Calculated properties

low-density non-crystalline InGaZnO₄ (mass density 5.53 g/cm³), O atom (bonded to 1 In, 2 Ga and 1 Zn at 1.88 to 2.23 Å), defect-free, quenched sample 2 by HSE06 on r2SCAN geometries (remark: such values missed their lab check; a learned potential made the glass) => ¹⁷O QCC (C_Q) 2.95 MHz